First-principles data

r2SCAN+SOC run on CuLaSrSe3 (P2_1/m), (0 1 0)-oriented surface, 8.2-Å-thick slab (remark: doubtful: it includes the strain energy of another functional's geometry) finished: surface energy = 0.70 J/m²
r2SCAN run on CuPtLa3 (C2/m), (0 1 0)-oriented surface, 6.1-Å-thick slab finished: surface energy = 1.04 J/m²
LDA run on CsUAuTe3 (Cmcm), (110) surface, 4.2 Å film (remark: doubtful: it includes the strain energy of another functional's geometry) finished: surface energy = 0.57 J/m²
r2SCAN run on ScKSe2 (R-3m), (11-20)-oriented surface, 5.9-Å-thick slab finished: surface energy = 0.63 J/m²
HSE06 run on NiTiGe2 (P4/nmm), (1 0 0)-oriented surface, 7.4-Å-thick slab (remark: doubtful: it includes the strain energy of another functional's geometry) finished: surface energy = 1.77 J/m²
vdW-DF3-opt1 run on SnV7 (I4/mmm), (1 0 0)-oriented surface, 10.6-Å-thick slab (remark: doubtful: it includes the strain energy of another functional's geometry) finished: surface energy = 2.42 J/m²
PBEsol+SOC run on Fe2YbGe2 (I4/mmm), (1 0 0)-oriented surface, 3.9-Å-thick slab finished: surface energy = 1.62 J/m²
HSE06 run on Pb2Ti3O8 (C2/m), (110) surface, 16.0 Å film finished: surface energy = 0.54 J/m²
r2SCAN+rVV10 run on Ga6P5Sb (Cm), (0 1 0)-oriented surface, 17.6-Å-thick slab finished: surface energy = 1.09 J/m²
vdW-DF3-opt1 run on MnP-type IrSi (Pnma), (010) surface, 6.5 Å film (remark: doubtful: it includes the strain energy of another functional's geometry) finished: surface energy = 2.15 J/m²
HSE06 run on TaRhP (Pnma), (001) surface, 7.1 Å film (remark: doubtful: it includes the strain energy of another functional's geometry) finished: surface energy = 2.39 J/m²
r2SCAN+SOC run on Cu2IrMg4 (R-3m), (0001)-oriented surface, 7.0-Å-thick slab finished: surface energy = 0.91 J/m²